First-principles data

At the PET-OMAD-S (machine-learned potential) level, ZrCuGa (F4̄3m) shows a ΔE_f of -0.4 eV/atom. According to DFT (PBEsol), the (110) surface of HoAsO4 (I41/amd) (10.0 Å film) has an electron affinity χ of 6.3 eV. According to DFT (PBEsol), VCr₈ (I4/mmm) (remark: without LO-TO splitting) has a highest Γ-point phonon frequency of 371 cm^-1. According to vdW-DF3-opt2, a (11-20) film of Ba6Pd2Zn (about 8 Å thick (on the ordered crystal's own axes)) has a N(E) within ~0.2 eV of E_F of 0.921 states/eV per atom. According to HSE06 hybrid DFT, Co₅Pd(101̄0) surface (P3̄m1) (8.8 Å thick) (remark: doubtful: the cells may be in different spin or electronic states, so their differences needn't come from the stated change) has an E_vac − E_F of 4.2 eV. According to DFT (PBEsol), Y₄RuCu₂Zn (R3̄m) has a C33 of 146.8 GPa, a C44 of 34.21 GPa, an isotropic Poisson ratio (VRH) of 0.310, an aggregate compressional wave velocity V_P of 4.474 km s⁻¹, a polycrystalline transverse sound velocity of 2.346 km s⁻¹ and a Debye temperature Θ_D from the average sound velocity of 286.7 K. At the optB88-vdW level, As at the Se position (AsSe) (site 2 of 2) in Cd₃SSe₂ (P31m) (1 out of 12) (remark: doubtful) shows a net spin magnetic moment per cell of 0.000 μ_B and a highest spin moment of any atom of 0.000 μ_B. At the HSE06 hybrid DFT level, In₂Ga₃Sb₅(100) surface (I4̄m2) (4.4 Å thick) shows a computed energy gap of 1.3 eV. When bulk Ga0.6In0.4Sb (alloy, F-43m) is measured, the band gap is 0.4 eV (polycrystal, 300 K, electrical and optical).